| formula | symmetry | case | functional | result |
|---|---|---|---|---|
| Zr3N2 | R-3c | N(i)^{0}, nitrogen-rich, 30 atoms/cell | PET-MAD-S 1.6 (machine-learned potential) | formation energy E_f -3.26 eV |
| Sn3Nb2S7Se3 | Cm | - | HSE06+D3(BJ) | calculated band gap 0.35 eV |